Calculated properties

| Compound | Case | Functional | Remark | Quadrupole coupling C_Q of ⁶⁷Zn [MHz] | Field-gradient asymmetry η |
|---|---|---|---|---|---|
| InGaZnO4 with an amorphous structure | Zn atom (bonded to 4 O; 2.41 Å from the defect) at an O vacancy holding one H (charge +1; as H on metal; the missing O was bonded to 1 In, 1 Ga and 1 Zn; nearest metals In at 1.9 Å, Ga at 2.3 Å, Zn at 2.4 Å, In at 2.8 Å and In at 3.4 Å) | DFT (r2SCAN) | such values missed their lab check; a learned potential made the glass | 34.1 | 0.66 |